DFT results

Task: estimate the r²SCAN+rVV10 with HSE06 band edges result for YNiSb (100) deposited on Mg3NF3 (100).
Answer: Ev(film) - Ev(substrate) 3.22 eV and Ec(film) - Ec(substrate) -1.87 eV